{"compound": "interstitial N at the coincidence interface of tetragonal MoSi2(110) with N-terminated WC-type TaN(0001)", "system": "interfacial solute density of one atom per 0.71 nm², 4:9 surface cells in coincidence at 0.1°, TaN side strained by 2.8% and 2.5%", "method": "DFT-r2SCAN", "remark": "this method missed its lab check; an idealized interface, with no sites tried inside the TaN; the fracture surfaces are metastable; the host has moments that may be an artifact", "solute-induced change in the work of separation per solute atom in the Rice-Wang model, solute on the TaN side after fracture (negative = embrittling) [eV]": 1.73, "ΔW_sep/A, solute on the TaN fracture surface [J/m2]": 0.39}
{"compound": "rutile TiO2", "space_group": "P42/mnm", "system": "interstitial H, charge 0, spin 1/2, about C1 symmetry, nucleus: Ti with 6 O at 1.88 to 2.02 Å, 2.83 Å from the atom with the most spin", "method": "r²SCAN on HSE06 geometries", "remark": "not checked against measurements", "nuclear quadrupole coupling constant C_Q of ⁴⁷Ti [MHz]": 23.9}
{"compound": "gas-phase reaction WCl4(OH)2 → WCl3(OH)2 + Cl", "method": "a collision-limit estimate on CCSD(T)//PBE0-D3(BJ)", "remark": "not checked against measurements", "upper-bound log10 k(p→∞) at 200 °C, with k in s⁻¹": -6.4, "upper-bound log10 k(p→∞) at 300 °C, with k in s⁻¹": -2.3, "upper-bound log10 k(p→∞) at 400 °C, with k in s⁻¹": 0.7}
{"compound": "Pt", "space_group": "Fm-3m", "system": "Cd on Pt's site at the coherent twin boundary on (111)", "method": "DFT-r2SCAN", "cadmium Bader net charge at the nearest site to the fault plane [e]": 0.75, "nearest-neighbour distance of Cd at the site closest to the fault plane [Å]": 2.806, "Bader charge of Cd far from the fault [e]": 0.76, "nearest-neighbor distance of Cd far from the fault [Å]": 2.797, "relaxation volume far from the fault [Å³]": 2.7}
{"compound": "Pt7Zn12", "space_group": "#55", "method": "r²SCAN+rVV10//rev-vdW-DF2", "remark": "not checked against measurements", "Gibbs free energy of formation at 200 °C (harmonic approximation) [eV per atom]": -0.519, "Gibbs free energy of formation at 300 °C (harmonic approximation) [eV per atom]": -0.516, "Gibbs free energy of formation at 400 °C (harmonic approximation) [eV per atom]": -0.513}
{"compound": "glassy InGaZnO4", "system": "O atom (bonded to 2 Ga and 1 Zn; 3.57 Å from the defect) at an O vacancy holding two H (charge +2; as one H on metal and a hydroxyl; the missing O was bonded to 1 Ga and 3 Zn; nearest metals Zn at 1.8 Å, Zn at 1.9 Å, Zn at 2.7 Å, Ga at 3.1 Å and In at 3.4 Å)", "method": "DFT-r2SCAN", "remark": "not checked against measurements; a learned potential made the glass; without the cell's charged background, about 0.2 eV higher per unit of positive charge; with the core hole its sign may differ", "initial-state O 1s binding energy relative to the average for oxygen in the defect-free film [eV]": 0.29, "initial-state oxygen 1s core-electron binding energy minus that of the same atom without the defect [eV]": 0.19}
{"compound": "the gas-phase dissociative ionization e⁻ + CF2BrI → CFBrI⁺ + F + 2 e⁻", "method": "CCSD(T)//ωB97X-D3(BJ)", "minimum energy thermochemically required for the reaction at 0 K [eV]": 12.57}
{"compound": "Cu_5 cluster adsorbed on Al(111)", "system": "best structure from the search, no reaction with the substrate", "method": "DFT-PBEsol", "remark": "the same calculation in r2SCAN+rVV10 missed its lab check", "E_b = [n E_adatom/slab − E_cluster/slab − (n − 1) E_slab]/n [eV]": 0.50, "energy to remove one atom from the cluster as an isolated adatom [eV]": 0.68, "E/atom above the bulk metal [eV]": 0.42, "E_b/n relative to isolated gas-phase atoms (positive = bound) [eV]": 3.66, "dissociation energy into adsorbed 3-atom and 2-atom clusters [eV]": 0.87}
{"compound": "monoclinic HfO2", "space_group": "P21/c", "system": "C on O's site, charge -1, spin 1/2, on the O site with 4 Hf at a mean 2.20 Å, about C1 symmetry, nucleus: Hf with 6 O at 2.04 to 2.27 Å and 1 C at 2.27 Å, 2.27 Å from the atom with the most spin", "method": "r²SCAN on HSE06 geometries", "remark": "this charge is never the stable one; the isotropic part lacks core polarization", "¹⁷⁷Hf isotropic hyperfine parameter a_iso [MHz]": 130, "¹⁷⁷Hf dipolar HFC A_dip (A∥ = A_iso + 2A_dip) [MHz]": 17.5}
{"compound": "polar orthorhombic (Pca21) ZrO2 with Gd on 6.25% of the cation sites and compensating vacancies on 1.56% of the O sites", "system": "(001) film at -2% biaxial strain, one quasi-random Zr30Gd2O63 cell, uniform polarization reversal through the tetragonal structure", "method": "DFT (LDA)", "remark": "the same calculation in r2SCAN+rVV10 missed its lab check; real films switch at far lower fields", "intrinsic coercive field for forward switching, from the steepest slope of the energy path [MV/cm]": 11.0, "ideal coercive field from the steepest point of the switching energy profile, backward [MV/cm]": 9.7}
{"compound": "wurtzite BeO", "system": "Si_Be, charge state q = 0", "method": "DFT-HSE06", "on-site IFC of Si (softest axis) [eV/Å²]": 25.3, "on-site IFC of Si (intermediate axis) [eV/Å²]": 30.5, "on-site force constant of Si along the stiffest direction [eV/Å²]": 35.0}
{"compound": "cleavage of Ni(CH2CHCH2)(CH2CHCH)* into Ni(CH2CHCH2)* and CH2CHCH* on δ-Ni2Si(100) terminated by Ni (axis convention b < a < c)", "method": "rev-vdW-DF2", "remark": "this method puts whole depositions too far uphill", "energy of reaction with all species adsorbed separately [eV]": 0.01}
{"compound": "amorphous Al2O3 bearing 7.2 OH groups per square nanometer", "system": "surface Al atom (bonded to 4 O, and to Cl of the adsorbate; 1.5 Å below the adsorbate-free surface's top heavy atom) beside reacted HCl (split into Cl (on Al) and H (on O)), at a coverage of 0.90/nm²", "method": "PBEsol ΔSCF on r²SCAN+rVV10 geometries", "remark": "its lab check passed, but had no case like this; one small patch, and a learned potential made the glass; the surface is metastable, as it has a lower form; other products may be lower", "Al 2p3/2 CLS relative to the substrate component [eV]": 0.71}
{"compound": "aqueous conversion of [Fe(C2H3O3)(H2O)4]²⁺ (octahedral, sextet, ligand bound by 1 alcohol O and 1 carboxyl O, protonated at carboxyl O) to [Fe(C2H4O3)(OH)(H2O)4]²⁺ (octahedral, sextet, ligand bound by 1 carboxyl O, protonated at alcohol O and carboxyl O)", "system": "balanced by liquid water; ligand, in any protonation state: glycolate", "method": "LC-ωPBE-D3(BJ)/SMD//B3LYP-D4 with no outer waters", "remark": "not checked against measurements", "ΔG⦵ at 25 °C [kJ/mol]": 17.1}
{"compound": "amorphous In-Ga-Zn oxide (In:Ga:Zn = 2:1:1)", "system": "O atom (bonded to 1 In and 2 Ga; 3.42 Å from the defect) at interstitial H (charge -1; as H on metal; nearest metals Zn at 1.6 Å, Zn at 1.7 Å, In at 2.6 Å, Ga at 2.9 Å and Zn at 3.2 Å)", "method": "DFT-r2SCAN", "remark": "not checked against measurements; a learned potential made the glass; usually not the lowest form at this charge; includes a lasting rearrangement of the glass; without the cell's charged background, about 0.2 eV higher per unit of positive charge; with the core hole its sign may differ", "initial-state O 1s binding energy relative to the average for oxygen in the defect-free film [eV]": 0.08, "initial-state oxygen 1s core-electron binding energy minus that of the same atom without the defect [eV]": -0.17}
{"compound": "MoO(NH2)Cl3* dissociation to MoOCl3* + NH2* on β-Mo2N(001) (Mo/N termination)", "method": "RPBE//rev-vdW-DF2", "remark": "this method puts whole depositions too far uphill", "energy of reaction with all species adsorbed separately [eV]": 0.01}
{"compound": "Ta at the Σ3 (111)[1-10] symmetric tilt grain boundary of bcc Mo", "system": "substitutional at the most compressed Mo site, one solute per 0.69 nm²", "method": "DFT-r2SCAN", "remark": "this method missed its lab check", "solute segregation energy, referenced to a substitutional site in bulk Mo (negative values favour segregation) [eV]": 0.59}
{"compound": "HfO2:(Y,Ta) in the polar Pca2₁ phase, on 6.25% and 6.25% of cation sites respectively", "system": "zero pressure, single Hf28Y2Ta2O64 SQS realization, uniform (no nucleation or domain walls) switching via Pbcm with through-plane O displacement past the cations", "method": "DFT-r2SCAN", "remark": "not checked against measurements", "polarization switching barrier [meV per formula unit]": 173.2, "E_reversed − E_initial (dopants fixed in place) [meV per formula unit]": 0.4, "P_s along c (ΔP/2) [μC/cm²]": 69.4}
{"compound": "electron-attachment-induced OH loss from gas-phase InCl2(OH) giving InCl2⁻", "method": "PBE0-D3(BJ)//ωB97X-D3(BJ)", "remark": "not checked against measurements", "minimum energy thermochemically required for the reaction at 0 K [eV]": 0.10}
{"compound": "unimolecular decomposition of SiClBrI(g) to SiClI(g) and Br(g)", "method": "r²SCAN-D4//ωB97X-D3(BJ)", "remark": "not checked against measurements", "BDE at 0 K [eV]": 2.52}
{"compound": "gaseous CH2C(NH2)NH2", "system": "partial pressure 10 Pa in 100 Pa of N2", "method": "unimolecular rate theory on CCSD(T)//PBE0-D3(BJ)", "remark": "the same calculation in ωB97M-V missed its lab check on main-group rates; faster routes may be missing", "log₁₀ k_uni,tot (s⁻¹), upper bound for one-step decomposition at T = 100 °C": -33.0, "log₁₀ k_uni,tot (s⁻¹), upper bound for one-step decomposition at T = 200 °C": -22.4, "log₁₀ k_uni,tot (s⁻¹), upper bound for one-step decomposition at T = 300 °C": -15.5, "log₁₀ k_uni,tot (s⁻¹), upper bound for one-step decomposition at T = 400 °C": -10.6, "temperature at which the upper bound on the total single-step unimolecular decomposition rate constant reaches 0.01 s⁻¹ [°C]": 700}
{"compound": "gaseous ReO2Cl3⁻", "system": "doublet, anion of: trichlorodioxorhenium", "method": "ωB97X-D3(BJ)", "Hirshfeld charge of the rhenium atom [e]": 0.57, "q_Hirshfeld per O atom [e]": -0.33, "lowest net atomic charge on Cl from Hirshfeld population analysis [e]": -0.33, "Hirshfeld charge of the most positive chlorine atom [e]": -0.26, "Hirshfeld spin population on the Re atom": 0.64, "Hirshfeld ρ_s per O atom": 0.11}
{"compound": "reactant complex (RC) for the abstraction CrO2Cl2(g) + H(g) → CrO2Cl(g) + HCl(g)", "system": "spin-1/2 state", "method": "PBE0-D3(BJ)//ωB97X-D3(BJ)", "remark": "not checked against measurements", "relative enthalpy at 298 K (vs. separated reactants) [kJ/mol]": -0.7}
{"compound": "beta-N4Si3", "system": "Er_Si, defects of charge -1 at 1×10²⁰ cm⁻³, no scattering by free electrons or holes, mean over crystal directions", "method": "r²SCAN + T-matrix and Boltzmann transport", "remark": "this method missed its lab check on dopants that give free carriers; this method makes the pure crystal's conductivity far too high", "κ_L (300 K, defect mass perturbation only) [W/(m·K)]": 71.1}